Simulation summary

compound & system & method & remark & result \\
\hline
O vacancy close to the Si(001)/Al$_2$O$_3$ interface & 5.3 Å from the lower Si(001) interface (interface 2) into the amorphous Al$_2$O$_3$, bonded to 3 Al atoms & hybrid DFT (HSE06) & one site in one model & net spin moment (charge state 0) 0.00 μB; shortest distance across the vacancy, Al-Al (charge state 0) 3.11 Å \\
Ga-site vacancy close to the interface of SiO$_2$ on the polar GaN faces & 3.9 Å deep in GaN from interface 2, the N-polar (000$\bar{1}$) face of GaN in contact with SiO$_2$, 4-fold N coordinated & hybrid DFT (HSE06) & one site in one model & net spin moment (charge state 0) 3 μB; shortest distance across the vacancy, N-N (charge state 0) 3.41 Å; largest Hirshfeld spin of one atom, on N (charge state 0) 0.73 μB \\